Computed values

rev-vdW-DF2 run on Si2H6 on Mo(111) (remark: some starts fell apart, so it may be short-lived) finished: shortest Si-Mo distance (adsorbate Si, surface Mo) = 2.60 Å, shortest H-Mo distance (adsorbate H, surface Mo) = 1.85 Å, longest Si-H bond length in the adsorbate = 1.78 Å, internal Si-Si bond length of the adsorbate = 2.35 Å